Within PET-OMat-S (machine-learned potential), MgCdZn2S4 (Cm) is found to have a mean atomic volume of 22.4 A^3/atom. Within AM05, neutral V_Mo in TiMo2CrB4 (Amm2) (24-atom supercell, referenced to the pure elements) (remark: doubtful: it includes the strain energy of another functional's geometry) is found to have an E_form of 4.06 eV. a HgZn2SeTe2(100) slab (Imm2) (8.6 Å thick) was studied in PBE (remark: doubtful: it includes the strain energy of another functional's geometry), where its γ_surf equals 0.22 J m⁻². Within PBEsol, a TaGa3(100) slab (I4/mmm) (5.7 Å thick) is found to have a density of states N(E) averaged over approximately EF ± 0.2 eV of 0.638 states/eV per atom. The (11-20) surface of La2Ni2I (P-6m2) (4.1 Å film) was studied in r2SCAN, where its vacuum work function equals 2.87 eV. a TiSiO4(100) slab (Cmmm) (6.3 Å thick) was studied in PET-OMat-S (machine-learned potential), where its γ_surf equals 0.40 J m⁻². Within r2SCAN, GeCr2SiTe6 (R3) is found to have a net spin moment of 0.60 μB per atom. Within PBEsol, a (110)-oriented film of Sn (≈10 Å thick, Sn → In substitution at the outermost Sn sites) is found to have a vacuum work function of 4.12 eV.